Computed values

| Formula | Symmetry | Case | Functional | Cell volume per atom [Å^3/atom] |
|---|---|---|---|---|
| barium lead telluride (Ba<sub>2</sub>PbTe<sub>3</sub>) | P-3m1 | biaxially strained by +1% in the (0001) plane | r2SCAN | 41.3 |
| Zn5Ir6Al | Immm | +1% uniaxial strain along [100] | r2SCAN | 13.6 |